DFT results

When the gas-phase ion-pair formation e⁻ + TeCl(NCO) → TeCl⁺ + NCO⁻ + e⁻ is calculated with CCSD(T)//ωB97X-D3(BJ) (remark: not checked against measurements), the thermochemical threshold energy at 0 K is 7.78 eV.
When the gas-phase ion-pair dissociation e⁻ + H₂CN → CH₂⁻ + N⁺ + e⁻ (parent molecule: methaniminyl radical) is calculated with r²SCAN-D4//ωB97X-D3(BJ) (remark: not checked against measurements), the thermochemical threshold energy at 0 K is 20.50 eV.
We ran CCSD(T)//ωB97X-D3(BJ) on the gas-phase electron-impact dissociative ionization e + SbO₂F → SbOF⁺ + O + 2e (remark: not checked against measurements) and found that its thermochemical threshold energy at 0 K is 12.67 eV.
We ran B2GP-PLYP-D3(BJ)//ωB97X-D3(BJ) on the gas-phase ion-pair formation e⁻ + SiH2ClI → SiHClI⁺ + H⁻ + e⁻ (remark: not checked against measurements) and found that its thermochemical threshold energy at 0 K is 10.69 eV.
When the gas-phase dissociative ionization e⁻ + GeEtCl2 → GeEtCl⁺ + Cl + 2 e⁻ is calculated with r²SCAN-D4//ωB97X-D3(BJ) (remark: not checked against measurements), the thermochemical threshold energy at 0 K is 11.18 eV.
We ran CCSD(T)//ωB97X-D3(BJ) on the gas-phase DEA reaction CrO(OH) + e⁻ → Cr(OH)⁻ + O (remark: not checked against measurements; some of this molecule's thresholds have a large triples correction) and found that its thermochemical threshold energy at 0 K is 4.84 eV.
When the gas-phase dissociative electron attachment e⁻ + GaCl2(dmp) → GaCl(dmp) + Cl⁻ (dmp: 3-dimethylaminopropyl) is calculated with PBE0-D3(BJ)//ωB97X-D3(BJ) (remark: not checked against measurements), the thermochemical threshold energy at 0 K is 1.10 eV.
When the gas-phase dissociative electron attachment e⁻ + WF5(NHMe) → WF4(NHMe) + F⁻ is calculated with B2GP-PLYP-D3(BJ)//ωB97X-D3(BJ) (remark: not checked against measurements), the thermochemical threshold energy at 0 K is 1.11 eV.
When the gas-phase dissociative ionization e⁻ + AlMe2(NiPr2) → AlMe2⁺ + NiPr2 + 2 e⁻ is calculated with ωB97M-V//ωB97X-D3(BJ) (remark: not checked against measurements), the thermochemical threshold energy at 0 K is 10.07 eV.
When the gas-phase dissociative electron attachment e⁻ + SnH2(NMe3) → SnH2⁻ + NMe3 is calculated with r²SCAN-D4//ωB97X-D3(BJ) (remark: not checked against measurements), the thermochemical threshold energy at 0 K is -0.26 eV.
We ran PBE0-D3(BJ)//ωB97X-D3(BJ) on the gas-phase dissociative ionization e⁻ + CH2(SiMe3)2 → (CH3)3SiCH2Si(CH2)(CH3)2⁺ (rearranged) + H + 2 e⁻ (parent molecule: bis(trimethylsilyl)methane) (remark: not checked against measurements) and found that its thermochemical threshold energy at 0 K is 9.91 eV.
When the gas-phase ion-pair formation e⁻ + PCl2(OiPr) → PCl2⁻ + OiPr⁺ (rearranged) + e⁻ is calculated with B2GP-PLYP-D3(BJ)//ωB97X-D3(BJ) (remark: not checked against measurements), the thermochemical threshold energy at 0 K is 7.90 eV.
When the gas-phase electron-impact dissociative ionization e + BCl₂I → BCl₂⁺ + I + 2e is calculated with B2GP-PLYP-D3(BJ)//ωB97X-D3(BJ) (remark: not checked against measurements), the thermochemical threshold energy at 0 K is 10.69 eV.
We ran ωB97M-V//ωB97X-D3(BJ) on the gas-phase electron-impact dissociative ionization e + SnHBr₂ → SnHBr⁺ + Br + 2e (remark: not checked against measurements) and found that its thermochemical threshold energy at 0 K is 10.80 eV.
We ran CCSD(T)//ωB97X-D3(BJ) on the gas-phase dissociative electron attachment e⁻ + C2HF3 → CF2⁻ + CHF (parent molecule: trifluoroethylene) (remark: not checked against measurements) and found that its thermochemical threshold energy at 0 K is 4.39 eV.
When the electron-impact fragmentation of NbOF gas into the cation NbO⁺ and the atomic anion F⁻ is calculated with CCSD(T)//ωB97X-D3(BJ) (remark: not checked against measurements; some of this molecule's thresholds have a large triples correction), the thermochemical threshold energy at 0 K is 9.61 eV.
We ran ωB97M-V//ωB97X-D3(BJ) on the gas-phase dissociative ionization e⁻ + TiCp(NMe2)3 → Ti(NMe2)3⁺ + Cp + 2 e⁻ (remark: not checked against measurements) and found that its thermochemical threshold energy at 0 K is 9.03 eV.
We ran ωB97M-V//ωB97X-D3(BJ) on the gas-phase ion-pair formation e⁻ + POCl → PO⁺ + Cl⁻ + e⁻ (remark: not checked against measurements) and found that its thermochemical threshold energy at 0 K is 8.54 eV.
We ran r²SCAN-D4//ωB97X-D3(BJ) on the gas-phase dissociative electron attachment e⁻ + InH(OMe)2 → InH(OMe)⁻ + OCH3 (remark: not checked against measurements) and found that its thermochemical threshold energy at 0 K is 1.12 eV.
When the gas-phase dissociative electron attachment e⁻ + AlMe2(nPr) → AlMe(nPr)⁻ + CH3 is calculated with PBE0-D3(BJ)//ωB97X-D3(BJ) (remark: not checked against measurements), the thermochemical threshold energy at 0 K is 2.53 eV.
We ran CCSD(T)//ωB97X-D3(BJ) on the gas-phase dissociative ionization e⁻ + SiCl2(NHMe2) → SiCl2⁺ + HNMe2 + 2 e⁻ (remark: not checked against measurements) and found that its thermochemical threshold energy at 0 K is 10.84 eV.
We ran B2GP-PLYP-D3(BJ)//ωB97X-D3(BJ) on the gas-phase dissociative ionization e⁻ + InMe2(NCO) → InMe2 + NCO⁺ + 2 e⁻ (remark: not checked against measurements) and found that its thermochemical threshold energy at 0 K is 16.01 eV.
When the gas-phase electron-impact dissociative ionization e + CrOF₄ → CrF₄⁺ + O + 2e is calculated with PBE0-D3(BJ)//ωB97X-D3(BJ) (remark: not checked against measurements; the double hybrid and the other functionals disagree), the thermochemical threshold energy at 0 K is 13.34 eV.
We ran B2GP-PLYP-D3(BJ)//ωB97X-D3(BJ) on the gas-phase dissociative ionization e⁻ + Mn(EtCp) → Mn⁺ + EtCp + 2 e⁻ (remark: not checked against measurements) and found that its thermochemical threshold energy at 0 K is 9.64 eV.
We ran B2GP-PLYP-D3(BJ)//ωB97X-D3(BJ) on the electron-impact fragmentation of MnOF₂ gas into the cation MnOF⁺ and the atomic anion F⁻ (remark: not checked against measurements; spin-contaminated) and found that its thermochemical threshold energy at 0 K is 10.75 eV.
We ran r²SCAN-D4//ωB97X-D3(BJ) on the gas-phase dissociative ionization e⁻ + GeMe3(CH2tBu) → GeMe3 + CH2tBu⁺ (rearranged) + 2 e⁻ (remark: not checked against measurements) and found that its thermochemical threshold energy at 0 K is 9.48 eV.
We ran r²SCAN-D4//ωB97X-D3(BJ) on e + Nb(SiH₃)F₄ → SiH₃ + NbF₄+ + 2e (dissociative ionization, gas phase) (remark: not checked against measurements) and found that its thermochemical threshold energy at 0 K is 9.79 eV.
We ran PBE0-D3(BJ)//ωB97X-D3(BJ) on the gas-phase dissociative electron attachment e⁻ + Zn(Me-amd)2 → Zn(Me-amd)⁻ (rearranged) + Me-amd (Me-amd: N,N'-dimethylacetamidinato) (remark: not checked against measurements) and found that its thermochemical threshold energy at 0 K is 2.29 eV.
When the gas-phase ion-pair formation e⁻ + NC4H8 → C4H7N⁺ (SMILES C1=NCCC1) + H⁻ + e⁻ (parent molecule: the neutral radical of the pyrrolidino ligand) is calculated with PBE0-D3(BJ)//ωB97X-D3(BJ) (remark: not checked against measurements), the thermochemical threshold energy at 0 K is 9.77 eV.
We ran B2GP-PLYP-D3(BJ)//ωB97X-D3(BJ) on the gas-phase dissociative electron attachment e⁻ + Te(tBu) → Te + tBu⁻ (remark: not checked against measurements) and found that its thermochemical threshold energy at 0 K is 2.13 eV.
When dissociative electron ionisation of an isolated SH molecule into S⁺, neutral H and 2 outgoing electrons is calculated with r²SCAN-D4//ωB97X-D3(BJ) (remark: not checked against measurements), the thermochemical threshold energy at 0 K is 14.05 eV.
When e + CHF₂CN → CN + CHF₂+ + 2e (dissociative ionization, gas phase) (parent molecule: difluoroacetonitrile) is calculated with r²SCAN-D4//ωB97X-D3(BJ), the thermochemical threshold energy at 0 K is 13.42 eV.